| compound | functional | remark | thermochemical threshold energy at 0 K [eV] |
|---|---|---|---|
| gas-phase dissociative ionization e⁻ + HfCl3(OiPr) → HfCl3⁺ + OiPr + 2 e⁻ | r2SCAN-D4//ωB97X-D3(BJ) | not checked against measurements | 13.08 |
| gas-phase dissociative ionization e⁻ + Ga(MeCp)Me → Ga(MeCp) + CH3⁺ + 2 e⁻ | B2GP-PLYP-D3(BJ)//ωB97X-D3(BJ) | not checked against measurements | 10.04 |
| the gas-phase dissociative electron attachment e⁻ + GaH2(OH) → GaH2⁻ + OH | PBE0-D3(BJ)//ωB97X-D3(BJ) | not checked against measurements | 3.32 |
| YCl₂⁺ + SiH₃⁻ channel in the electron-impact ion-pair dissociation of gas-phase Y(SiH₃)Cl₂ | PBE0-D3(BJ)//ωB97X-D3(BJ) | not checked against measurements | 7.65 |
| the gas-phase dissociative electron attachment e⁻ + WF2Cl3 → WFCl3⁻ + F | PBE0-D3(BJ)//ωB97X-D3(BJ) | not checked against measurements | 2.31 |
| gas-phase negative ion formation via e⁻ + RuOCl₃ → RuCl₃⁻ + O | CCSD(T)//ωB97X-D3(BJ) | not checked against measurements; a large triples correction | 0.43 |
| SiFCl₂ + F⁺ + 2e⁻ channel in the electron ionization of gas-phase SiF₂Cl₂ | PBE0-D3(BJ)//ωB97X-D3(BJ) | not checked against measurements | 23.91 |
| RuClBr + Br⁺ + 2e⁻ channel in the electron ionization of gas-phase RuClBr₂ | PBE0-D3(BJ)//ωB97X-D3(BJ) | not checked against measurements | 13.77 |